DFT results

4H-SiC in P6$_{3}$mc, defect pair of an interstitial N atom and an interstitial O atom, in its lowest form at each charge
functional: DFT-HSE06
remark: not checked against measurements
formation enthalpy change ΔH$_{f}$ of the defect (q = +2, E$_{F}$ = E$_{VBM}$) at -1.5% hydrostatic volumetric strain: 376 meV
formation enthalpy change ΔH$_{f}$ of the defect (q = +2, E$_{F}$ = E$_{VBM}$) at +1.5% hydrostatic volumetric strain: -362 meV
formation energy at -2% (001) biaxial strain relative to the unstrained crystal, charge state +2, Fermi level at the valence band maximum: 644 meV
formation energy at +2% (001) biaxial strain relative to the unstrained crystal, charge state +2, Fermi level at the valence band maximum: -280 meV
change in defect formation energy at -1% strain under uniaxial stress along [100] for charge state +2, most favorable orientation, Fermi level at the VBM: 149 meV
change in defect formation energy at +1% strain under uniaxial stress along [100] for charge state +2, most favorable orientation, Fermi level at the VBM: -61 meV

MnP-type NiSi in Pnma, As-on-Si substitution
functional: DFT-PBEsol
remark: not checked against measurements
change in defect formation energy at -1.5% volumetric strain under hydrostatic deformation: 59 meV
change in defect formation energy at +1.5% volumetric strain under hydrostatic deformation: -57 meV
strain-induced change in formation energy, (001) biaxial strain of -2%: 105 meV
strain-induced change in formation energy, (001) biaxial strain of +2%: -91 meV
change in defect formation energy at -1% strain under uniaxial stress along [100]: 12 meV
change in defect formation energy at +1% strain under uniaxial stress along [100]: -12 meV

baddeleyite (ZrO$_{2}$), Ru-on-Zr substitution, in its lowest form at each charge
functional: DFT-HSE06
remark: the supercell may bias an open shell's anisotropy; not checked against measurements
formation enthalpy change ΔH$_{f}$ of the defect (q = +1, E$_{F}$ = E$_{VBM}$) at -1.5% hydrostatic volumetric strain: -52 meV
formation enthalpy change ΔH$_{f}$ of the defect (q = +1, E$_{F}$ = E$_{VBM}$) at +1.5% hydrostatic volumetric strain: 36 meV
formation energy at -2% (001) biaxial strain relative to the unstrained crystal, charge state +1, Fermi level at the valence band maximum: -407 meV
formation energy at +2% (001) biaxial strain relative to the unstrained crystal, charge state +1, Fermi level at the valence band maximum: 267 meV
formation energy relative to the unstrained crystal at -1% strain under [100] uniaxial stress, charge +1, Fermi energy at the valence band edge: -48 meV
formation energy relative to the unstrained crystal at +1% strain under [100] uniaxial stress, charge +1, Fermi energy at the valence band edge: 47 meV

β-Ga$_{2}$O$_{3}$ in C2/m, P-on-O substitution, in its lowest form at each charge
functional: DFT-HSE06
remark: not checked against measurements
formation enthalpy change ΔH$_{f}$ of the defect (q = +1, E$_{F}$ = E$_{VBM}$) at -1.5% hydrostatic volumetric strain: 269 meV
formation enthalpy change ΔH$_{f}$ of the defect (q = +1, E$_{F}$ = E$_{VBM}$) at +1.5% hydrostatic volumetric strain: -269 meV
formation energy at -2% (001) biaxial strain relative to the unstrained crystal, charge state +1, Fermi level at the valence band maximum: 769 meV
formation energy at +2% (001) biaxial strain relative to the unstrained crystal, charge state +1, Fermi level at the valence band maximum: -718 meV
formation energy relative to the unstrained crystal at -1% strain under [100] uniaxial stress, charge +1, Fermi energy at the valence band edge: 129 meV
formation energy relative to the unstrained crystal at +1% strain under [100] uniaxial stress, charge +1, Fermi energy at the valence band edge: -126 meV

diamond cubic Si in Fd$\bar{3}$m, defect pair of a Sn substitutional and an interstitial N atom, in its lowest form at each charge
functional: DFT-HSE06
ΔE$_{f}$ (q = 0) at a hydrostatic volume change ΔV/V$_{0}$ = -1.5%: 151 meV
ΔE$_{f}$ (q = 0) at a hydrostatic volume change ΔV/V$_{0}$ = +1.5%: -147 meV
ΔE$_{f}$ at -2% biaxial strain in the (001) plane, lowest-energy defect orientation, q = 0: -123 meV
ΔE$_{f}$ at +2% biaxial strain in the (001) plane, lowest-energy defect orientation, q = 0: -432 meV
ΔE$_{form}$ (-1% strain, uniaxial stress ∥ [110], q = 0, most stable orientation): -96 meV
ΔE$_{form}$ (+1% strain, uniaxial stress ∥ [110], q = 0, most stable orientation): -107 meV

w-AlN, Ca-on-Al substitution, in its lowest form at each charge
functional: DFT-HSE06
remark: not checked against measurements
formation enthalpy change ΔH$_{f}$ of the defect (q = -1, E$_{F}$ = E$_{VBM}$) at -1.5% hydrostatic volumetric strain: 253 meV
formation enthalpy change ΔH$_{f}$ of the defect (q = -1, E$_{F}$ = E$_{VBM}$) at +1.5% hydrostatic volumetric strain: -249 meV
formation energy at -2% (001) biaxial strain relative to the unstrained crystal, charge state -1, Fermi level at the valence band maximum: 745 meV
formation energy at +2% (001) biaxial strain relative to the unstrained crystal, charge state -1, Fermi level at the valence band maximum: -789 meV
change in defect formation energy at -1% strain under uniaxial stress along [100] for charge state -1, most favorable orientation, Fermi level at the VBM: 138 meV
change in defect formation energy at +1% strain under uniaxial stress along [100] for charge state -1, most favorable orientation, Fermi level at the VBM: -143 meV

ordered Hf$_{0.5}$Zr$_{0.5}$O$_{2}$ in Pc, hafnium–oxygen divacancy, an ordered alloy, in its lowest form at each charge
functional: DFT-HSE06
remark: the supercell may bias an open shell's anisotropy; a doubtful electronic state; not checked against measurements
formation enthalpy change ΔH$_{f}$ of the defect (q = -3, E$_{F}$ = E$_{VBM}$) at -1.5% hydrostatic volumetric strain: 134 meV
formation enthalpy change ΔH$_{f}$ of the defect (q = -3, E$_{F}$ = E$_{VBM}$) at +1.5% hydrostatic volumetric strain: -144 meV
formation energy at -2% (001) biaxial strain relative to the unstrained crystal, charge state -3, Fermi level at the valence band maximum: -8 meV
formation energy at +2% (001) biaxial strain relative to the unstrained crystal, charge state -3, Fermi level at the valence band maximum: -183 meV
formation energy relative to the unstrained crystal at -1% strain under [100] uniaxial stress, charge -3, Fermi energy at the valence band edge: -55 meV
formation energy relative to the unstrained crystal at +1% strain under [100] uniaxial stress, charge -3, Fermi energy at the valence band edge: 35 meV

zinc-blende GaAs, Ge-on-As substitution, in its lowest form at each charge
functional: DFT-HSE06
formation enthalpy change ΔH$_{f}$ of the defect (q = -1, E$_{F}$ = E$_{VBM}$) at -1.5% hydrostatic volumetric strain: 12 meV
formation enthalpy change ΔH$_{f}$ of the defect (q = -1, E$_{F}$ = E$_{VBM}$) at +1.5% hydrostatic volumetric strain: -13 meV
formation energy at -2% (001) biaxial strain relative to the unstrained crystal, charge state -1, Fermi level at the valence band maximum: -64 meV
formation energy at +2% (001) biaxial strain relative to the unstrained crystal, charge state -1, Fermi level at the valence band maximum: -160 meV
formation energy relative to the unstrained crystal at -1% strain under [110] uniaxial stress, charge -1, Fermi energy at the valence band edge: -55 meV
formation energy relative to the unstrained crystal at +1% strain under [110] uniaxial stress, charge -1, Fermi energy at the valence band edge: -39 meV

β-Si3N4 in P63/m, P on Si's site next to interstitial H, in its lowest form at each charge
functional: DFT-HSE06
remark: not checked against measurements
formation enthalpy change ΔH$_{f}$ of the defect (q = -2, E$_{F}$ = E$_{VBM}$) at -1.5% hydrostatic volumetric strain: 151 meV
formation enthalpy change ΔH$_{f}$ of the defect (q = -2, E$_{F}$ = E$_{VBM}$) at +1.5% hydrostatic volumetric strain: -169 meV
formation energy at -2% (001) biaxial strain relative to the unstrained crystal, charge state -2, Fermi level at the valence band maximum: 185 meV
formation energy at +2% (001) biaxial strain relative to the unstrained crystal, charge state -2, Fermi level at the valence band maximum: -318 meV
change in defect formation energy at -1% strain under uniaxial stress along [100] for charge state -2, most favorable orientation, Fermi level at the VBM: -32 meV
change in defect formation energy at +1% strain under uniaxial stress along [100] for charge state -2, most favorable orientation, Fermi level at the VBM: -71 meV

hexagonal close-packed Ru, Ti substitutional
functional: DFT-PBEsol
remark: this method missed its lab check
change in defect formation energy at -1.5% volumetric strain under hydrostatic deformation: 51 meV
change in defect formation energy at +1.5% volumetric strain under hydrostatic deformation: -54 meV
strain-induced change in formation energy, (001) biaxial strain of -2%: 53 meV
strain-induced change in formation energy, (001) biaxial strain of +2%: -75 meV
change in defect formation energy at -1% strain under uniaxial stress along [100]: 9 meV
change in defect formation energy at +1% strain under uniaxial stress along [100]: -13 meV

monoclinic HfO$_{2}$ in P2$_{1}$/c, Ni-on-Hf substitution, in its lowest form at each charge
functional: DFT-HSE06
remark: the supercell may bias an open shell's anisotropy; not checked against measurements
formation enthalpy change ΔH$_{f}$ of the defect (q = -2, E$_{F}$ = E$_{VBM}$) at -1.5% hydrostatic volumetric strain: 51 meV
formation enthalpy change ΔH$_{f}$ of the defect (q = -2, E$_{F}$ = E$_{VBM}$) at +1.5% hydrostatic volumetric strain: -21 meV
formation energy at -2% (001) biaxial strain relative to the unstrained crystal, charge state -2, Fermi level at the valence band maximum: 122 meV
formation energy at +2% (001) biaxial strain relative to the unstrained crystal, charge state -2, Fermi level at the valence band maximum: -86 meV
formation energy relative to the unstrained crystal at -1% strain under [100] uniaxial stress, charge -2, Fermi energy at the valence band edge: 86 meV
formation energy relative to the unstrained crystal at +1% strain under [100] uniaxial stress, charge -2, Fermi energy at the valence band edge: -86 meV

bixbyite In$_{2}$O$_{3}$, defect pair of a C-on-O substitution and an O vacancy, in its lowest form at each charge
functional: DFT-HSE06
remark: not checked against measurements
ΔE$_{f}$ (q = 0) at a hydrostatic volume change ΔV/V$_{0}$ = -1.5%: 139 meV
ΔE$_{f}$ (q = 0) at a hydrostatic volume change ΔV/V$_{0}$ = +1.5%: -145 meV
ΔE$_{f}$ at -2% biaxial strain in the (001) plane, lowest-energy defect orientation, q = 0: 68 meV
ΔE$_{f}$ at +2% biaxial strain in the (001) plane, lowest-energy defect orientation, q = 0: -345 meV
ΔE$_{form}$ (-1% strain, uniaxial stress ∥ [110], q = 0, most stable orientation): 6 meV
ΔE$_{form}$ (+1% strain, uniaxial stress ∥ [110], q = 0, most stable orientation): -62 meV